Calculated properties

| Formula | Symmetry | System | Method | Remark | Result |
|---|---|---|---|---|---|
| BeCdGe2P4 | I-4 | Be vacancy | hybrid DFT (HSE06) | further charges may be stable | transition level above valence band (0/-2) 0.74 eV; transition level below conduction band (0/-2) 0.98 eV |
| CaTiTeO6 | P312 | O vacancy | hybrid DFT (HSE06) | further charges may be stable | transition level above valence band (+2/0) 2.26 eV; transition level below conduction band (+2/0) 2.03 eV |
| CuAlP2Se6 | R3 | interstitial H | hybrid DFT (HSE06) | - | transition level above valence band (+1/-1) 1.26 eV; transition level below conduction band (+1/-1) 1.01 eV |
| monoclinic ZrO₂ | - | Ta_{Zr}–Ga_{Zr} complex | PBE0 | the host may rearrange around Ga_Zr–Ta_Zr(+2) | transition level above valence band (+2/+1) 0.75 eV |